Fe7Al2Si4 (P6/mmm); r²SCAN; average volume per atom 12.4 A^3/atom
H2N6Ti5 (#166); r²SCAN; average volume per atom 9.1 A^3/atom